Simulation summary

[MACE-MPA-0+D3(BJ) (machine-learned potential)] Sc3GaAl4N8 (Cm, #8), -2% biaxial strain in the (010) plane: energy relative to the unstrained cell = 7.143 meV/atom, mean in-plane stress, positive in tension = -4.672 GPa
[PET-MAD-S 1.6+D3(BJ) (machine-learned potential)] B2AsBi (R3m, #160), +2% uniaxial strain along [11-20]: energy relative to the unstrained cell = 4.060 meV/atom, uniaxial stress, positive in tension = 3.860 GPa
[MEAM (force field)] Pt2Al (Pmma, #51), -1% biaxial strain in the (100) plane: energy relative to the unstrained cell = 3.183 meV/atom, mean in-plane stress, positive in tension = -3.520 GPa
[PET-OMat-S (machine-learned potential)] ScCoTiSi2 (C2/m, #12), +3% biaxial strain in the (100) plane: energy relative to the unstrained cell = 20.16 meV/atom, mean in-plane stress, positive in tension = 6.851 GPa
[EAM (force field)] PtCu (C2, #5), -1.2% biaxial strain in the (100) plane: energy relative to the unstrained cell = 3.627 meV/atom, mean in-plane stress, positive in tension = -3.860 GPa
[r2SCAN] Ba3Mg2Cu2Bi4 (P-3m1, #164), +2% biaxial strain in the (0001) plane, other dimensions held: energy relative to the unstrained cell = 7.468 meV/atom, mean in-plane stress, positive in tension = 1.892 GPa
[PET-OMat-S (machine-learned potential)] Y2NiGe3 (P6/mmm, #191), +3% biaxial strain in the (11-20) plane: energy relative to the unstrained cell = 17.17 meV/atom, mean in-plane stress, positive in tension = 4.415 GPa
[PBEsol] GeSi2 (P-3m1, #164), -1.2% biaxial strain in the (0001) plane: energy relative to the unstrained cell = 4.146 meV/atom, mean in-plane stress, positive in tension = -2.632 GPa
[PBEsol] BaPb3 (R-3m), +2.25% uniaxial strain along [0001], other dimensions held (remark: doubtful): energy relative to the unstrained cell = 3.473 meV/atom
[EAM (force field)] Zr3Fe2Cu (Cmmm), +2% biaxial strain in the (001) plane, other dimensions held: energy relative to the unstrained cell = 10.91 meV/atom, mean in-plane stress, positive in tension = 5.187 GPa
[PBEsol] Ba2TiSnO6 (P4/mmm, #123), +0.75% uniaxial strain along [001]: energy relative to the unstrained cell = 0.509 meV/atom, uniaxial stress, positive in tension = 1.833 GPa
[MACE-MPA-0 (machine-learned potential)] cubic Laves phase YCo2 (Fd-3m, #227), +0.8% biaxial strain in the (111) plane: energy relative to the unstrained cell = 0.909 meV/atom, mean in-plane stress, positive in tension = 1.174 GPa
[HSE06] Ti3Al (P63/mmc), +3.6% shear strain between [1-100] and [0001] (remark: doubtful: the cells may be in different spin or electronic states, so their differences needn't come from the stated change): energy relative to the unstrained cell = 4.010 meV/atom
[PBEsol+D3] ordered CdS0.5Se0.5 (R-3m, #166), +1.5% shear strain between [1-100] and [11-20]: energy relative to the unstrained cell = 0.475 meV/atom, shear stress = 0.519 GPa
[mBEEF] NbAs (I41md, #109), +1.5% shear strain between [100] and [001]: energy relative to the unstrained cell = 0.725 meV/atom, shear stress = 1.095 GPa
[PBEsol] A15 V3Ir, +1.5% shear strain between [110] and [001]: energy relative to the unstrained cell = 1.033 meV/atom, shear stress = 1.660 GPa
[MACE-MPA-0 (machine-learned potential)] NaHgSe (C2/m), +1% uniaxial strain along [001]: energy relative to the unstrained cell = 0.012 meV/atom, uniaxial stress, positive in tension = -0.024 GPa
[MACE-MPA-0 (machine-learned potential)] PbGe3SSe3 (Cm), -1.5% uniaxial strain along [010]: energy relative to the unstrained cell = 0.658 meV/atom, uniaxial stress, positive in tension = -0.565 GPa
[PET-OMat-S (machine-learned potential)] Au8Ag (I4/mmm, #139), -1% uniaxial strain along [110] (remark: doubtful: it relaxed to a cell whose proportions differ from the given one's by over 8%): energy relative to the unstrained cell = 0.206 meV/atom, uniaxial stress, positive in tension = -0.270 GPa
[PBEsol] BaSrZr2O6 (Imm2, #44), +2% uniaxial strain along [100]: energy relative to the unstrained cell = 3.700 meV/atom, uniaxial stress, positive in tension = 4.372 GPa
[SevenNet-l3i5 (machine-learned potential)] CrPtPdNi (P2/m), -1.6% biaxial strain in the (010) plane: energy relative to the unstrained cell = 6.542 meV/atom, mean in-plane stress, positive in tension = -4.774 GPa
[PET-OMat-S (machine-learned potential)] Cs2PbZn2S4 (C2/m), +1.6% biaxial strain in the (001) plane: energy relative to the unstrained cell = 2.579 meV/atom, mean in-plane stress, positive in tension = 0.873 GPa
[BEEF-vdW] InGa2 (I4/mmm, #139), +1% biaxial strain in the (001) plane (remark: doubtful: the k-mesh, or the interpolation on it, may be too coarse): energy relative to the unstrained cell = 0.946 meV/atom, mean in-plane stress, positive in tension = 0.467 GPa
[SevenNet-0 (machine-learned potential)] Sr2FeNbO6 (C2/m), -1.2% uniaxial strain along [010] (remark: not the ground state): energy relative to the unstrained cell = 1.122 meV/atom, uniaxial stress, positive in tension = -2.317 GPa
[MACE-MPA-0 (machine-learned potential)] Os2Fe4GaSn (Amm2, #38), -2.4% biaxial strain in the (010) plane: energy relative to the unstrained cell = 12.23 meV/atom, mean in-plane stress, positive in tension = -5.949 GPa
[PET-OMat-S (machine-learned potential)] Sc4Fe (I4/m, #87), -1.5% uniaxial strain along [001]: energy relative to the unstrained cell = 1.658 meV/atom, uniaxial stress, positive in tension = -1.631 GPa
[PBEsol] ramsdellite TiO2, +2.4% uniaxial strain along [001]: energy relative to the unstrained cell = 1.421 meV/atom, uniaxial stress, positive in tension = 1.704 GPa
[PET-OMAD-S (machine-learned potential)] MoP2 (Cmc21, #36), +0.75% uniaxial strain along [100]: energy relative to the unstrained cell = 0.503 meV/atom, uniaxial stress, positive in tension = 1.498 GPa
[PET-OMat-S (machine-learned potential)] Ti3Re8Al (P3m1, #156), +3% biaxial strain in the (0001) plane: energy relative to the unstrained cell = 29.68 meV/atom, mean in-plane stress, positive in tension = 9.343 GPa
[GFN1-xTB (tight binding)] h-BN (P63/mmc), -1.5% biaxial strain in the (0001) plane: energy relative to the unstrained cell = 14.63 meV/atom, mean in-plane stress, positive in tension = -17.59 GPa
[CHGNet 0.3.0 (machine-learned potential)] SnGe4Te5 (Cm), +2% uniaxial strain along [100] (remark: doubtful): energy relative to the unstrained cell = 0.320 meV/atom, uniaxial stress, positive in tension = 0.052 GPa
[PBEsol] BaPbSn2O6 (Amm2), -0.5% biaxial strain in the (001) plane: energy relative to the unstrained cell = 0.614 meV/atom, mean in-plane stress, positive in tension = -1.272 GPa